r2SCAN with HSE06 band edges gives a Sn contact to AlAs(001) (remark: this method failed a lab check: a barrier's change between two contacts on one III–V crystal; this method failed a lab check: a barrier's change between two nitrides or other such compounds on Si or Ge) an electron barrier of 0.696 eV and a hole barrier of 1.30 eV.
DFT (r2SCAN) predicts that Zr<sub>2</sub>InN MAX phase has a bulk modulus of 143 GPa.